DFT results

Q: What does PBE+D3 give for AlB3N4 in Imm2 (under 2 GPa pressure)?
A: The calculated smallest direct gap is 2.958 eV.

Q: What does HSE03 give for a 2D slab of ordered In0.75Ga0.25S?
A: The calculated smallest direct gap is 2.820 eV.